We ran DFT (PBEsol) on trigonal As4 Ca1 Zn5 in P$\bar{3}$m1 and found that its density of states within about 0.2 eV of the Fermi energy is 0.155 states/eV per atom, its elastic stiffness constant C$_{11}$ is 111.4 GPa, its elastic stiffness constant C$_{12}$ is 63.38 GPa, its elastic stiffness constant C$_{13}$ is 36.84 GPa, its elastic stiffness constant C$_{33}$ is 119.1 GPa and its elastic stiffness constant C$_{44}$ is -1.33 GPa.